First-principles data

## (0001)-oriented Y3Si5 contact on (111)-oriented silicon, with bismuth substituted for silicon at the interface, sheet concentration of 1.3×10¹⁴ atoms/cm²
r²SCAN results
remark: a lone dopant may differ; an idealized interface; this method failed its lab check
energy for Si-site substitution in the second Y3Si5 atomic layer with respect to the main interfacial site: 0.09 eV
ΔE (substituting for Si in bulk Y3Si5, relative to the main interface site): -0.54 eV

## substitutional Bi on Ge or Si sites at the Si0.5Ge0.5/Ge(001) interface, sheet concentration of 1.55×10¹⁴ atoms/cm²
r²SCAN results
remark: the alloy is an ordered stand-in
energy for Ge-site substitution in the second Si0.5Ge0.5 atomic layer with respect to the main interfacial site: 0.01 eV
ΔE (substituting for Si in bulk Si0.5Ge0.5, relative to the main interface site): 0.03 eV
ΔE (substituting for Ge in bulk Si0.5Ge0.5, relative to the main interface site): -0.03 eV

## substitutional C on the Si site at the type-A CoSi2/Si(111) interface, sheet concentration of 1.95×10¹⁴ atoms/cm²
r²SCAN results
remark: another sort of site lies lower; the contact is strongly strained; a lone dopant may differ; an idealized interface; this method failed its lab check
ΔE (substituting for Si in bulk CoSi2, relative to the main interface site): 1.73 eV

## (11-20)-oriented Sc3Si5 contact on (001)-oriented silicon, with antimony substituted for silicon at the interface, sheet concentration of 1.12×10¹⁴ atoms/cm²
HSE06 results
remark: an idealized interface; the same calculation in r2SCAN failed its lab check
energy of the substitutional solute deep inside the Si region, relative to the primary interface site: 1.56 eV
energy difference ΔE (substitutional site in the 3rd Si atomic plane minus main interfacial site): 1.15 eV
relative energy when substituting for Si in the first Si atomic layer (main interface site = 0): 0.00 eV
ΔE (substituting for Si in bulk Sc3Si5, relative to the main interface site): 0.46 eV

## Nb_Ti substitutional defect at the Si0.5Ge0.5(001)/C49-TiSi2(010) interface, sheet concentration of 1.62×10¹⁴ atoms/cm²
HSE06 results
remark: an idealized interface; the same calculation in r2SCAN failed its lab check
energy change on moving the impurity from the main interface site to a substitutional Ti site in the second atomic plane of C49-TiSi2: 0.00 eV
segregation-profile energy at the Ti site in the bulk-like region of C49-TiSi2, zero at the main interface site: 0.31 eV

## C49-TiSi2(010) contact to Si0.5Ge0.5(001) with interstitial Cl at the interface, sheet concentration of 1.62×10¹⁴ atoms/cm²
HSE06 results
remark: a lone dopant may differ; an idealized interface; the same calculation in r2SCAN failed its lab check
ΔE (main interface site → interstitial site in bulk Si0.5Ge0.5): 2.99 eV
E(interstitial at interface) − E(main interface site): 0.00 eV
E(interstitial, C49-TiSi2 interior) − E(main interface site): 6.82 eV

## Te in place of Ge or Si at the interface of Si0.75Ge0.25 on Si(001), 1.69×10¹⁴ per cm²
r²SCAN results
remark: the alloy is an ordered stand-in
energy of the substitutional solute deep inside the Si region, relative to the primary interface site: 0.05 eV
relative energy ΔE (Si site, Si atomic layer 6, main interface site = 0): 0.05 eV
energy difference ΔE (substitutional site in the 3rd Si atomic plane minus main interfacial site): 0.00 eV
ΔE (substituting for Si in Si atomic layer 2, relative to the main interface site): 0.04 eV
relative energy when substituting for Si in the first Si atomic layer (main interface site = 0): 0.08 eV
energy for Ge-site substitution in the second Si0.75Ge0.25 atomic layer with respect to the main interfacial site: 0.06 eV

## GaP/Si(001) heterojunction with S replacing an interfacial Si atom, sheet concentration of 1.69×10¹⁴ atoms/cm²
HSE06 results
energy of the substitutional solute deep inside the Si region, relative to the primary interface site: 0.34 eV
ΔE (substituting for Si in Si atomic layer 2, relative to the main interface site): 0.00 eV

## S in place of Si at the interface of C49-TiSi2(131) on Si(111), 1.3×10¹⁴ per cm²
HSE06 results
remark: a lone dopant may differ; an idealized interface; the same calculation in r2SCAN failed its lab check
energy of the substitutional solute deep inside the Si region, relative to the primary interface site: 2.02 eV
energy difference ΔE (substitutional site in the 3rd Si atomic plane minus main interfacial site): 0.97 eV
dopant energy at an Si lattice site in layer 1 of C49-TiSi2, with the main interface site as zero: 0.00 eV
segregation-profile energy at the Si site in the bulk-like region of C49-TiSi2, zero at the main interface site: 1.81 eV

## Cd in place of Al or Ga at the interface of Al0.5Ga0.5As on GaAs(001), 1.56×10¹⁴ per cm²
HSE06 results
ΔE (substituting for Ga in bulk GaAs, relative to the main interface site): -0.01 eV
impurity energy on the Ga sublattice in the fourth atomic plane of GaAs, referenced to the principal interfacial site: 0.00 eV
energy with respect to the main interfacial site when replacing gallium in the first atomic layer of Al0.5Ga0.5As: 0.01 eV
ΔE (substituting for Ga in bulk Al0.5Ga0.5As, relative to the main interface site): 0.04 eV

## C54-TiSi2(111) contact on Si(001) with Al_Si at the interface, sheet concentration of 1.12×10¹⁴ atoms/cm²
r²SCAN results
remark: an idealized interface; this method failed its lab check
site energy of the impurity at a bulk Si lattice site in C54-phase TiSi2 with respect to the main interface site: 0.66 eV

## P in place of Ge or Si at the interface of Si0.5Ge0.5 on Si(001), 1.69×10¹⁴ per cm²
HSE06 results
remark: the alloy is an ordered stand-in
energy of the substitutional solute deep inside the Si region, relative to the primary interface site: 0.00 eV
energy difference ΔE (substitutional site in the 3rd Si atomic plane minus main interfacial site): 0.00 eV
ΔE (substituting for Si in Si atomic layer 2, relative to the main interface site): 0.02 eV
ΔE (substituting for Ge in bulk Si0.5Ge0.5, relative to the main interface site): 0.11 eV

## Se in place of Si at the interface of WSi2(110) on Si(111), 1.95×10¹⁴ per cm²
r²SCAN results
remark: the contact is strongly strained; a lone dopant may differ; an idealized interface; this method failed its lab check
energy of the substitutional solute deep inside the Si region, relative to the primary interface site: 1.85 eV
energy difference ΔE (substitutional site in the 3rd Si atomic plane minus main interfacial site): 1.29 eV
ΔE (substituting for Si in Si atomic layer 2, relative to the main interface site): 0.00 eV
relative energy when substituting for Si in the first Si atomic layer (main interface site = 0): 0.45 eV
ΔE (substituting for Si in bulk WSi2, relative to the main interface site): 3.25 eV

## Tl substituting for Ge or Si at the Si0.75Ge0.25/Si(001) heterointerface, sheet concentration of 1.69×10¹⁴ atoms/cm²
r²SCAN results
remark: the alloy is an ordered stand-in
energy of the substitutional solute deep inside the Si region, relative to the primary interface site: 0.12 eV
relative energy ΔE (Si site, Si atomic layer 6, main interface site = 0): 0.12 eV
energy difference ΔE (substitutional site in the 3rd Si atomic plane minus main interfacial site): 0.08 eV
ΔE (substituting for Si in Si atomic layer 2, relative to the main interface site): 0.07 eV
relative energy when substituting for Si in the first Si atomic layer (main interface site = 0): 0.10 eV
energy with respect to the main interfacial site when replacing silicon in the first atomic layer of Si0.75Ge0.25: 0.04 eV

## carbon occupying germanium or silicon sites at the interface of silicon grown on (001)-oriented Si0.75Ge0.25, sheet concentration of 1.66×10¹⁴ atoms/cm²
r²SCAN results
remark: the alloy is an ordered stand-in
ΔE (substituting for Si in Si atomic layer 2, relative to the main interface site): 0.00 eV
energy of the substitutional solute deep inside the Si region, relative to the primary interface site: 0.04 eV

## substitutional Te on the Ge/Si site at the NiSi0.5Ge0.5(10-1)/Si0.5Ge0.5(111) interface, sheet concentration of 1.88×10¹⁴ atoms/cm²
HSE06 results
remark: an idealized interface; the same calculation in r2SCAN failed its lab check
ΔE (substituting for Ge in bulk Si0.5Ge0.5, relative to the main interface site): 2.46 eV
solute energy measured from the principal interface site (substitutional for Ge, third Si0.5Ge0.5 atomic plane): 1.54 eV
energy with respect to the main interfacial site when replacing germanium in the first atomic layer of NiSi0.5Ge0.5: 0.00 eV
ΔE (substituting for Ge in bulk NiSi0.5Ge0.5, relative to the main interface site): 1.41 eV